1. ordered Ga0.75Al0.25As in #38, uniaxial strain ∥ [001]: -1.5%: PET-OMat-S+D3(BJ) (machine-learned potential) volume 22.8 Å³ per atom
2. In3PSb2 in I-4m2: r2SCAN (remark: without LO-TO splitting) highest zone-center phonon frequency 276 cm⁻¹
3. cubic CsPbCl3 in #221: r2SCAN calculated smallest direct gap 2.520 eV
4. Si7C in Amm2, -1.2% biaxial strain in the (001) plane: r2SCAN volume 17.1 Å³ per atom
5. NiLiSe2S2 in #10: PET-OMat-S (machine-learned potential) lowest optical phonon at the zone centre (negative if imaginary) 95.96 cm⁻¹
6. NbMo in Pm-3m: PET-MAD-S 1.6 (machine-learned potential) bulk modulus 151 GPa
7. ordered W0.75Mo0.25 in #10: PBE formation energy 0.00 eV per atom
8. Cu3TaTe3Se in #160, -1.2% (10-10) biaxial strain: PBEsol energy relative to the unstrained cell 2.190 meV/atom
9. MgCd5Se3Te3 in #156, uniaxial strain ∥ [0001]: +0.5%: PBEsol (remark: doubtful: the gap is so narrow that the bands may be inverted) mean electron effective mass 0.06 electron masses
10. LuCuNBr in #156, keeping the LuCuNI lattice: GW (G₀W₀@PBE) (remark: doubtful) calculated smallest direct gap 2.416 eV
11. NbRu in P4/mmm, -2.4% uniaxial strain along [110]: r2SCAN density of states within about 0.2 eV of the Fermi level 1.050 states/eV per atom, mean Fermi velocity 5.075 10⁵ m/s
12. VNbC2 in P-6m2, -3% biaxial strain in the (0001) plane, other dimensions held: PBEsol calculated band gap 0.00 eV
13. GaAlO3 in #146, +3% (0001) biaxial strain: PBEsol lattice constant a 5.060 Å, lattice constant c 13.59 Å, density 4.783 g/cm³, mean distance to the nearest neighbour 1.913 Å, shortest distance from Al to its first shell of neighbours 1.886 Å, longest distance from Al to its first shell of neighbours 2.036 Å
14. GaB5N4P2 in #38: GFN1-xTB (tight binding) volume 12.9 Å³ per atom
15. tetragonal perovskite SrRuO3 in #140: PBE density of states within about 0.2 eV of the Fermi level 0.466 states/eV per atom, spin polarisation near the Fermi level -25.87 %, largest spin moment on one atom 1.209 μB [experiment: SrRuO3 (perovskite, Pnma): ordered moment = 1.4 μB (for Ru, neutron diffraction)]
16. Mn6FeNi7 in P4/mmm, -4.5% biaxial strain in the (001) plane, other dimensions held: PW91 density of states within about 0.4 eV of the Fermi level 0.831 states/eV per atom, spin polarisation near the Fermi level -51.97 %, largest spin moment on one atom 3.514 μB
17. KLi4NbO5 in #2, +1.5% (001) biaxial strain: PBEsol longest distance from Li to its first shell of neighbours 2.172 Å, strain normal to the (001) plane -0.869 %
18. In3NAsSb in #156, +1.6% (0001) biaxial strain: PBEsol density of states within about 0.4 eV of the Fermi level 0.147 states/eV per atom, energy relative to the unstrained cell 3.915 meV/atom, mean in-plane stress, positive in tension 1.454 GPa
19. InGa5Al2S8 in P3m1: PBE0@PBE calculated smallest direct gap 2.981 eV
20. GeAs2S2Te2 in I-4m2: PET-OMat-S (machine-learned potential) formation energy 0.13 eV per atom
21. NbSe2, sheet, +1% uniaxial strain in its plane, at right angles to a shortest lattice vector: MACE-MPA-0 (machine-learned potential) (remark: without LO-TO splitting) highest zone-center phonon frequency 288 cm⁻¹
22. MgZnO2 in Cmmm: PBEsol volume 12.4 Å³ per atom
23. Cr2AlNbSe6 in R3, +1.5% biaxial strain in the (0001) plane: HSE06 calculated band gap 0.00 eV
24. AlSb in #59, -0.8% (100) biaxial strain: PBE density of states within about 0.2 eV of the Fermi level 0.490 states/eV per atom, mean Fermi velocity 7.205 10⁵ m/s, energy relative to the unstrained cell 0.842 meV/atom, mean in-plane stress, positive in tension -0.779 GPa